With RPBE, we obtain for a Si dangling bond (backed by two Si and one Ge) near the interface of SiO2 on Si0.75Ge0.25(110) strained to Si (0.8 Å into the Si0.75Ge0.25 from interface 2, total charge 0, reaction: Si• + HF → Si-F + H) (remark: one path at one site in one model; not checked against measurements) an energy of the separated products relative to the separated reactants of 0.96 eV.